Computed values

- V3Cu (space group Pm-3m, cubic): GGA-PBEsol volume 13 Å³/atom
- La2Ni4GaSi3 (space group P-4m2, tetragonal): MACE-MPA-0 (machine-learned potential) volume 17 Å³/atom
- Mn3FeCo2Ni6 (space group Pmm2, orthorhombic), biaxially strained by +2% in the (001) plane: GGA-PBEsol volume 11 Å³/atom
- InGaAl2N3P (space group Imm2, orthorhombic): GGA-PBEsol volume 14 Å³/atom